Computed values

formula; symmetry; system; method; remark; result; experiment
vanadium(110); -; -; r²SCAN+rVV10; the slab's magnetism may be an artefact; WF 4.93 eV; -
Co (cobalt); P6₃/mmc, no. 194; cleavage fracture on a (0001) plane decorated with Li_Co substitutional defects, Li coverage 4.78 atoms nm⁻² or 1 per 4 primitive 1×1 cells, no net cell charge, cleavage through a 1.98 Å interlayer gap, Li on the relaxed free surface after separation; PBEsol; -; WF (of the face with Li) 4.09 eV; -
(001) CuAl surface; C2/m, no. 12; outer planes as cut: Al/Al/Cu2/AlCu at depths of 0.0/0.2/1.5/2.8 Å, axes: 12.1 × 4.1 × 6.9 Å; rev-vdW-DF2; not checked against measurements; WF 4.26 eV; -
bare β-Mo2N(001); -; -; rev-vdW-DF2; -; WF 4.14 eV; -
Ru(0001) with a top layer of composition Ru0.75Sn0.25; -; -; RPBE; the added element's arrangement is assumed; WF 4.37 eV; -
NiSi; Pnma; (102) surface, outer planes as cut: Ni/Si/Ni/Ni at depths of 0.0/0.1/0.6/1.3 Å, axes: 5.2 × 3.4 × 5.6 Å; r²SCAN+rVV10//rev-vdW-DF2; not checked against measurements; WF 4.46 eV; NiSi (Pnma): work function = 4.84 eV (approximate value)
(101̄1) WAl₅ surface; P6₃22, no. 182; outer planes as cut: Al/Al/W/Al at depths of 0.0/0.3/0.6/1.0 Å; optB88-vdW//rev-vdW-DF2; not checked against measurements; WF 4.31 eV; -
TaSi₂ (tantalum disilicide); P6₄22, no. 181; (112̄1) slab, outer planes as cut: TaSi2/Si/TaSi/Si at depths of 0.0/0.3/0.4/1.8 Å; RPBE//rev-vdW-DF2; not checked against measurements; WF 4.17 eV; TaSi2 (P6222): work function = 4.71 eV (298 K)
WSi2; -; (2 1 -1) surface, C11b structure, unreconstructed, vicinal to (110), third lowest-energy edge termination in PBEsol at midway chemical potentials, whose least coordinated atom is W with 5 neighbours, with 1 fewer Si atom per period than the crystal and its terraces would have; LDA on rescaled PBEsol geometries; not checked against measurements; WF 4.07 eV; -
NiAl; Pm-3m; (5 5 -1) surface, unreconstructed, vicinal to (110), lowest-energy edge termination in PBEsol at midway chemical potentials, whose least coordinated atom is Al with 7 neighbours, with 0.5 more Al atoms per period than the crystal and its terraces would have; RPBE on rescaled PBEsol geometries; not checked against measurements; WF 4.52 eV; -
TiSi (titanium monosilicide); Pnma, no. 62; (201) slab, outer planes as cut: Ti/Ti/TiSi/Si at depths of 0.0/0.1/0.7/1.3 Å, axes: 6.5 × 3.6 × 5.0 Å; RPBE//rev-vdW-DF2; not checked against measurements; WF 3.25 eV; -
Pd2Si; P-62m; (20-21) surface, outer planes as cut: Pd/Si/Pd/Pd2Si at depths of 0.0/0.1/0.4/0.5 Å; RPBE//rev-vdW-DF2; not checked against measurements; WF 4.68 eV; Pd2Si (P-62m): work function = 5.1 eV
Ni₂Si (dinickel silicide); Pnma, no. 62; (100) slab, outer planes as cut: Ni/Si/Si/Ni at depths of 0.0/0.2/0.6/0.8 Å, axes: 5.0 × 3.7 × 7.0 Å; r²SCAN+rVV10//rev-vdW-DF2; not checked against measurements; WF 4.73 eV; Ni2Si (Pnma): work function = 4.94 eV
(110) Mo₃Al surface; Pm3̄n, no. 223; outer planes as cut: Al2/Mo2/Mo2/Mo2 at depths of 0.0/0.9/1.8/2.6 Å; rev-vdW-DF2; not checked against measurements; WF 4.36 eV; -
(111) Rh₂Si surface; Pnma, no. 62; outer planes as cut: Rh/Si/Si/Rh at depths of 0.0/0.6/0.8/0.9 Å, axes: 5.5 × 3.9 × 7.4 Å; RPBE//rev-vdW-DF2; not checked against measurements; WF 4.32 eV; -
RuAl (ruthenium aluminide); Pm3̄m, no. 221; (5 1̄ 1) surface plane, unreconstructed, vicinal to Al-ended (100), second lowest-energy edge termination in PBEsol at midway chemical potentials, whose least coordinated atom is Al with 4 neighbours, with 1 more Al atom per period than the crystal and its terraces would have; PBEsol; not checked against measurements; WF 3.74 eV; -
MoSi₂ (molybdenum disilicide); -; (5 4 3̄) surface plane, C11b structure, unreconstructed, vicinal to (110); PBEsol; not checked against measurements; WF 4.20 eV; -
RhSi (rhodium silicide); Pnma, no. 62; (111) slab, outer planes as cut: Si/Rh/Si2/Rh at depths of 0.0/0.2/0.3/0.4 Å, axes: 5.6 × 3.1 × 6.4 Å; RPBE//rev-vdW-DF2; not checked against measurements; WF 4.50 eV; -
CoSi (cobalt monosilicide); P2₁3, no. 198; (110) slab, outer planes as cut: Si/Si/CoSi/Co at depths of 0.0/0.4/1.0/1.6 Å; rev-vdW-DF2; not checked against measurements; WF 4.94 eV; CoSi (P213): work function = 4.87 eV (polycrystal)
Ni_ML/Cu(100) (pseudomorphic); -; -; RPBE; the added element's arrangement is assumed; WF 4.67 eV; -
Rh (rhodium metal); Fm3̄m, no. 225; (775) slab, off-cut from (111), not reconstructed; RPBE on rescaled PBEsol geometries; not checked against measurements; WF 4.79 eV; Rh (fcc, Fm-3m): work function = 4.98 eV (298 K)
CoSi₂ (cobalt disilicide); -; (335) slab, unreconstructed fluorite lattice, miscut from (111), terraces capped by a whole Si-Co-Si triple layer, energetically preferred edge in PBEsol with chemical potentials halfway between their limits, 5-coordinate Si as the most undercoordinated atom, 1 additional Si atom per repeat compared with the bulk and terraces; RPBE on rescaled PBEsol geometries; not checked against measurements; WF 4.81 eV; -
W (tungsten); Im3̄m, no. 229; (320) slab, off-cut from (110), not reconstructed; LDA on rescaled PBEsol geometries; not checked against measurements; WF 4.77 eV; work function = 4.4 eV ((320) face)
CuAl₂ (copper dialuminide); I4/mcm, no. 140; (111) slab, outer planes as cut: Cu2/Al/Al2/Al at depths of 0.0/0.2/0.8/1.4 Å, axes: 6.0 × 6.0 × 4.9 Å; RPBE//rev-vdW-DF2; not checked against measurements; WF 4.22 eV; -